Simulation summary

Calculations on a (010)-oriented surface of triclinic Sc₂Si₂O₇ [P1̄] with DFT (r2SCAN) yield an adsorption energy of NH3 on a metal or metalloid ion of -1.26 eV.
Calculations on a (121)-oriented surface of perovskite CrTlO₃ with r2SCAN+U yield an adsorption energy of NH3 on a metal or metalloid ion of -1.50 eV.